Calculated properties

PbSn5Se6 in C2/m, neutral F interstitial, 36-atom cell by DFT (LDA) => computed energy gap between occupied and unoccupied states 0.000 eV
AlAsSSi in P3m1, isolated sheet, thickness 1 layer by HSEsol (remark: doubtful) => valence band maximum below the vacuum level 6.26 eV
Hf₂Zr₂VN₅ (hafnium zirconium vanadium nitride) in C2/m, (100) surface, 13.7 Å thick by HISS => computed energy band gap 0.00 eV
La2CeIn2 in Immm by DFT-PBEsol => mass per unit volume 7.213 g cm⁻³, mean NN distance 3.107 angstrom, lattice parameter a 5.122 angstrom, b lattice parameter 7.334 angstrom, unit-cell edge length c 7.937 angstrom, mean La–neighbor distance (9 nearest neighbors) 3.338 angstrom
Cr₂Ir intermetallic in Fd3̄m, Cu_Cr defect, 1 out of 16 by PET-OMat-S (machine-learned potential) => energy of substitution 0.99 eV
Cd5ZnTe6 in P31m by DFT-PBEsol => computed E_g (direct) 0.736 eV
D022 Pd₃Ta in I4/mmm by r2SCAN+SOC => density of states N(E) averaged over approximately E_F ± 0.4 eV 0.362 states/eV per atom
Sr₂CuF₆ (strontium copper fluoride) in Cmce, Al_Cu defect, 1 out of 4 by DFT-PBEsol (remark: doubtful) => total magnetic moment per cell 2 Bohr magnetons, maximum site-projected spin moment 0.642 Bohr magnetons
ZrNi₄Cu intermetallic in F4̄3m, V_Ni⁰ defect, simulation box of 24 atoms by DFT-r2SCAN => average outward displacement of the defect's nearest neighbors -0.042 angstrom, maximum atomic displacement in the host lattice 0.051 angstrom
ordered Sr₂Pt₂In₀.₅Ga₀.₅Sn₃ in P1 by DFT-PBEsol => density of states N(E) averaged over approximately E_F ± 0.4 eV 0.366 states/eV per atom, mixing energy relative to Sr₂Pt₂InSn₃ and Sr₂Pt₂GaSn₃ in the Cm structure 1.412 meV atom⁻¹
LaInZnTe₃ (lanthanum indium zinc telluride) in P2₁/m by DFT-PBEsol => separation of the closest pair of atoms 2.643 angstrom
Y₂PdAg intermetallic in P4/mmm, Yᵢ⁰ defect, simulation box of 32 atoms by DFT-PBEsol => density of states N(E) averaged over approximately E_F ± 0.4 eV 0.733 states/eV per atom
HfZr2Se3Te3, Br substituting for Te (site 3 of 3) in a sheet, 1 in 9 by vdW-DF3-opt2 (remark: doubtful) => density of states N(E) averaged over approximately E_F ± 0.4 eV 0.273 states/eV per atom
B₄GaP₄Sb in I4̄, Sb_P⁰ defect, 30-atom supercell, elemental reference states by r2SCAN+D4 (remark: doubtful: it includes the strain energy of another functional's geometry) => formation enthalpy 1.94 eV
beta-GaSe in P63/mmc, Fe substituting for Ga, 1 in 16 by PET-OMat-S+D3(BJ) (machine-learned potential) => energy of substitution 1.77 eV
Al₅N₃O₃ in Pmm2 by DFT-HSE06 => lattice parameter a 3.059 angstrom, b lattice parameter 9.290 angstrom, unit-cell edge length c 4.372 angstrom